## tetragonal Ag₄HgPt₄ (space group I4/mmm)
DFT (r2SCAN) results
crystallographic density Dx: 15.73 g/cm^3
energy above the convex hull of competing phases: 70 meV per atom
atomisation energy per atom: 3.87 eV atom⁻¹
DOS at the Fermi level: 0.42 per eV per atom

## trigonal KLi₃P (space group P-3m1)
DFT (r2SCAN) results
crystallographic density Dx: 1.21 g/cm^3
energy above the convex hull of competing phases: 107 meV per atom
atomisation energy per atom: 2.33 eV atom⁻¹
DOS at the Fermi level: 0.18 per eV per atom